interstitial F at the coincidence interface of RuAl(110) with Ti(0001), most stable interstitial site, one solute atom per 1.26 nm², matched at 10:18 surface cells, rotated by 5.3°, Ti strained by -2.2% and -4.2%; r2SCAN (remark: not checked against measurements; an idealized interface, with no sites tried inside the Ti; a lower, rearranged form isn't counted; it has slipped into the other material's first layer); segregation energy from an interstitial site in bulk RuAl (negative if bound) -4.07 eV